First-principles data

1. Gd1 Sb1 Te3 in R3m: Boltzmann equation in r2SCAN+rVV10 share of the lattice thermal conductivity that is tunnelling between modes at 300 K by the Boltzmann equation in r2SCAN 3.00 %, mean width of the phonons, as a share of their frequency, at 300 K by the Boltzmann equation in r2SCAN 1.60 %